Simulation summary

Q: What does hybrid DFT (HSE06) give for Lu2TaO5(OH) (space group No. 7)?
A: The formation energy is -3.05 eV/atom.

Q: What does r2SCAN+rVV10 give for CsAuAs2 (space group No. 12)?
A: The formation energy is -0.40 eV/atom.

Q: What does DFT (r2SCAN) give for Li7Ag2Bi3 (space group No. 44)?
A: The formation energy is -0.47 eV/atom.

Q: What does DFT (r2SCAN) give for Li3U4O12 (space group No. 204)?
A: The formation energy is -3.18 eV/atom.

Q: What does DFT (r2SCAN) give for Mn3Ge2Sb (space group No. 187)?
A: The formation energy is -0.03 eV/atom.

Task: estimate the PBE+U result for Na2Mn2As2O7(AsO4) (space group C2).
Answer: formation energy -1.79 eV/atom

Q: What does DFT (PBE) give for KNi2In9 (space group No. 191)?
A: The formation energy is -0.13 eV/atom.

Task: estimate the DFT (r2SCAN) result for W3Re3Si2B (space group No. 189).
Answer: formation energy -0.12 eV/atom

Q: What does r2SCAN+rVV10 give for NaEuO2 (space group No. 166)?
A: The formation energy is -2.63 eV/atom.

Q: What does r2SCAN+rVV10 give for TlAg4VO4 (space group No. 216)?
A: The formation energy is -1.07 eV/atom.

Q: What does r2SCAN+U give for Ca5Mn3As2F10 (space group No. 8)?
A: The formation energy is -3.21 eV/atom.

Task: estimate the r2SCAN+U result for BaLa2Cr2TiO9 (space group No. 164).
Answer: formation energy -3.23 eV/atom

Task: estimate the r2SCAN+U result for LiNd3YbNiO8 (space group No. 5).
Answer: formation energy -2.99 eV/atom

Q: What does DFT (r2SCAN) give for Au3In10 (space group No. 221)?
A: The formation energy is -0.07 eV/atom.

Q: What does HSEsol give for ordered Cs0.8Rb0.2Au (space group No. 83)?
A: The formation energy is -0.16 eV/atom.

Q: What does DFT (PBEsol) give for YPt4Al4 (space group No. 194)?
A: The formation energy is -1.06 eV/atom.

Q: What does DFT (r2SCAN) give for Na2BeO2 (sodium beryllate) (space group No. 72)?
A: The formation energy is -2.09 eV/atom.

Task: estimate the r2SCAN+rVV10 result for HgGa2Te4 (mercury gallium telluride) (space group No. 121).
Answer: formation energy -0.17 eV/atom

Q: What does DFT (r2SCAN) give for CrCm6O12 (space group No. 148)?
A: The formation energy is -3.15 eV/atom.

Task: estimate the r2SCANh result for ilmenite cadmium metastannate.
Answer: formation energy -1.64 eV/atom

Task: estimate the DFT (r2SCAN) result for Mg3Ni2Si (space group No. 227).
Answer: formation energy -0.36 eV/atom

Task: estimate the DFT (r2SCAN) result for Mn3C (space group I-4) (no spin).
Answer: formation energy 0.33 eV/atom
Experimentally, Mn3C (Pnma) has a formation enthalpy of -15.062 kJ/mol (298 K).

Q: What does DFT (PBE) give for Rb2Mn5Te6 (space group No. 44)?
A: The formation energy is -0.43 eV/atom.

Q: What does DFT (PBE) give for V2SiO7 (space group No. 5)?
A: The formation energy is -2.40 eV/atom.

Q: What does DFT (r2SCAN) give for TaCr2B4P (space group P-6m2)?
A: The formation energy is -0.52 eV/atom.

Q: What does DFT (PBE) give for tetragonal thallium monoselenide?
A: The formation energy is -0.27 eV/atom.
When it is measured, the formation enthalpy is -61 kJ/mol, or -0.316 eV/atom (α, 298.15 K, electrochemical cell).

Q: What does HSEsol give for Cu2ZnS2 (space group P-3m1)?
A: The formation energy is -0.42 eV/atom.

Task: estimate the r2SCAN+rVV10 result for KNaO (space group No. 129).
Answer: formation energy -1.30 eV/atom

Task: estimate the DFT (r2SCAN) result for BaHfSiO5 (space group No. 2).
Answer: formation energy -3.44 eV/atom

Q: What does r2SCAN+U give for NiCo(TeO3)2 (space group No. 143)?
A: The formation energy is -1.19 eV/atom.

Task: estimate the r2SCAN+rVV10 result for NaMg2InTe4 (space group No. 31).
Answer: formation energy -0.86 eV/atom

Q: What does r2SCAN+rVV10 give for LiLuSe2 (space group No. 166)?
A: The formation energy is -1.91 eV/atom.